Computed values

Calculations on an AlRe$_{3}$O$_{12}$(01$\bar{1}$2) slab (space group No. 160) with r²SCAN (remark: may be polar) yield a surface energy γ of 0.34 J/m^2.
With r²SCAN, we obtain for a Na$_{4}$ScAs(112) slab (space group No. 129) a surface energy γ of 0.35 J/m^2.
With r²SCAN, we obtain for a KLaSn$_{3}$Se$_{5}$(10$\bar{1}$4) slab (space group No. 160) a surface energy γ of 0.38 J/m^2.
Calculations on a Ti$_{5}$GeN$_{4}$(10$\bar{1}$7) slab (space group No. 194) with r²SCAN yield a surface energy γ of 2.09 J/m^2.
With r²SCAN, we obtain for a Na$_{8}$CaPd(111) slab (space group No. 63) a surface energy γ of 0.32 J/m^2.
With r²SCAN, we obtain for a Dy$_{3}$PaNi$_{4}$B$_{16}$(211) slab (space group No. 119) (treated as non-magnetic) a surface energy γ of 2.41 J/m^2.
With r²SCAN, we obtain for the (001) surface of CaTi2O5 (space group Pmmn) a surface energy γ of 0.84 J/m^2.
Calculations on a HgCd$_{3}$Te$_{4}$(210) slab (space group No. 215) with r²SCAN+rVV10 yield a surface energy γ of 0.37 J/m^2.
With r²SCAN, we obtain for an IrBe(10$\bar{1}$1) slab (space group No. 187) a surface energy γ of 2.80 J/m^2.
Calculations on a hexagonal TaSi$_{2}$(10$\bar{1}$3) slab with r²SCAN+rVV10 yield a surface energy γ of 2.67 J/m^2.
With r²SCAN, we obtain for the (11-1) surface of Ba2Te7O16 (space group C2) a surface energy γ of 0.33 J/m^2.
With r²SCAN, we obtain for an Y$_{2}$ZrB$_{6}$(10$\bar{1}$2) slab (space group No. 191) a surface energy γ of 2.42 J/m^2.
Calculations on a Hf$_{3}$ZrNb$_{2}$Al$_{2}$(112) slab (space group No. 47) with r²SCAN yield a surface energy γ of 1.97 J/m^2.
Calculations on a ZrNb$_{2}$SnH$_{6}$(001) slab (space group No. 139) with r²SCAN yield a surface energy γ of 0.92 J/m^2.
With r²SCAN+rVV10, we obtain for a BSBr(101) slab (space group No. 19) a surface energy γ of 0.12 J/m^2.
Calculations on a MgCoCrS$_{4}$(211) slab (space group No. 74) with r²SCAN yield a surface energy γ of 0.83 J/m^2.